Simulation summary

- hydroxylated (-111) surface of monoclinic HfO<sub>2</sub> with 2.3 terminal and 2.3 bridging OH groups per nm², intact adsorbed Si2Cl6, adsorbed at a surface density of 0.76 × 10¹⁴ per cm²: r²SCAN on r²SCAN+rVV10 geometries (remark: partly dissociated, with a bond stretched by over 18%; at best metastable, as a reacted form is lower) change in vacuum level on adsorption (after minus before) 0.75 eV
- (0001)-oriented β-Si<sub>3</sub>N<sub>4</sub> with surface concentrations of 6.0 × 10¹⁴ NH<sub>2</sub>/cm² and 6.0 × 10¹⁴ NH/cm², adsorbed product of the step N-H* + InMe3 → N-InMe2* + CH4, adsorbed at a surface density of 0.67 × 10¹⁴ per cm²: r²SCAN on r²SCAN+rVV10 geometries (remark: the product may have lower forms) change in vacuum level on adsorption (after minus before) 0.41 eV
- α-cristobalite SiO<sub>2</sub>(101) surface with 2.4 OSi(CH3)3 and 2.4 OH groups per nm², reacted MeCHO (turned into C3H7O (with CH3 from the slab, on Si)), adsorbed at a surface density of 0.61 × 10¹⁴ per cm²: r²SCAN on r²SCAN+rVV10 geometries (remark: one of several forms of this termination; other products may be lower) change in vacuum level on adsorption (after minus before) -0.25 eV
- clean amorphous InGaZnO<sub>4</sub> surface, reacted trisilylamine (split into H8NSi3 (on O and Zn) and H (on Ga)), adsorbed at a surface density of 0.86 × 10¹⁴ per cm²: r²SCAN on r²SCAN+rVV10 geometries (remark: one small patch, and a learned potential made the glass; other products may be lower) change in vacuum level on adsorption (after minus before) -0.83 eV
- H-covered Si(100)-p(2×1) with all dimers doubly occupied (one H per dimer Si), reacted trifluoroacetylacetone (enol) (turned into C5H6F3O2 (with H from the slab, on Si)), adsorbed at a surface density of 0.85 × 10¹⁴ per cm²: r²SCAN on r²SCAN+rVV10 geometries (remark: other products may be lower) change in vacuum level on adsorption (after minus before) 0.07 eV
- zinc-blende ZnS(110), with one H2S for each top Zn, a third of them split into SH and H, adsorbed product of the step S-H* + Hf(NMe2)4 → S-Hf(NMe2)3* + HNMe2, adsorbed at a surface density of 0.82 × 10¹⁴ per cm²: r²SCAN on r²SCAN+rVV10 geometries (remark: the surface is metastable, as it has a lower form; the product may have lower forms) change in vacuum level on adsorption (after minus before) -0.20 eV
- hydroxylated m-ZrO<sub>2</sub>(-111) at a bridging OH coverage of 4.5 nm⁻², adsorbed product of the step O-H* + Zr(NMe2)4 → O-Zr(NMe2)3* + HNMe2, adsorbed at a surface density of 0.75 × 10¹⁴ per cm²: r²SCAN on r²SCAN+rVV10 geometries (remark: the product may have lower forms) change in vacuum level on adsorption (after minus before) -0.30 eV
- bare, unpassivated (10-10) AlN, intact adsorbed NH3, adsorbed at a surface density of 1.08 × 10¹⁴ per cm²: r²SCAN on r²SCAN+rVV10 geometries change in vacuum level on adsorption (after minus before) -0.86 eV
- clean α-Al<sub>2</sub>O<sub>3</sub>(0001) surface, adsorbed product of the step SiMe3(NMe2) → SiMe3* + NMe2*, adsorbed at a surface density of 0.73 × 10¹⁴ per cm²: r²SCAN on r²SCAN+rVV10 geometries (remark: the product may have lower forms) change in vacuum level on adsorption (after minus before) 0.52 eV
- clean Si<sub>0.5</sub>Ge<sub>0.5</sub>(100)-p(2×2) with buckled dimers, reacted MoO2Cl2 (split into ClMoO2 (on Ge and Si) and Cl (on Si)), adsorbed at a surface density of 0.82 × 10¹⁴ per cm²: r²SCAN on r²SCAN+rVV10 geometries (remark: one random arrangement of the alloy; other products may be lower) change in vacuum level on adsorption (after minus before) 0.18 eV
- clean (100) surface of germanium with p(2×2) ordering of buckled dimers, intact adsorbed aniline, adsorbed at a surface density of 0.78 × 10¹⁴ per cm²: r²SCAN on r²SCAN+rVV10 geometries change in vacuum level on adsorption (after minus before) -0.77 eV
- hydroxylated MgO(111), with 13.1 bridging OH per nm², adsorbed product of the step OH* + MeSO3H → O3SMe* + H2O, coverage 1.09 per nm²: r²SCAN on r²SCAN+rVV10 geometries (remark: the product may have lower forms) change in vacuum level on adsorption (after minus before) 1.31 eV